Calculated properties

CdN$_{2}$ (space group I4/mmm)
functional: GGA-PBEsol
remark: doubtful
hole effective mass (harmonic mean over directions): 6.558 m0

LiAsCr$_{4}$O$_{8}$ (space group I$\bar{4}$m2), under biaxial strain of -1% in the (001) plane
functional: PET-OMat-S (machine-learned potential)
average volume per atom: 11 A^3/atom

tetragonal indium gallium aluminum antimonide In2GaAlSb4 (space group P-4m2)
functional: MACE-MPA-0 (machine-learned potential)
C44: 28.26 GPa
VRH Poisson's ratio: 0.303
H$_{V}$ (empirical estimate): 3.111 GPa
polycrystalline P-wave velocity: 3.763 km s⁻¹
polycrystalline shear wave velocity: 2.002 km s⁻¹
Debye temperature from elastic constants: 207.9 K

NiCs$_{2}$Sb$_{2}$ (space group Cmcm)
functional: GGA-PBE
net magnetization: 0.0 μB per atom